Simulation summary

Crystal, Space group, System, Functional, Result
Si2CN4, "Aea2, No. 41", -, DD-r2SCANH, calculated direct band gap 7.340 eV
PtTi2S6, "C2/m, No. 12", under 6 GPa pressure, HSE06+D3(BJ), calculated direct band gap 0.383 eV; hole effective mass (harmonic mean over directions) 0.579 mₑ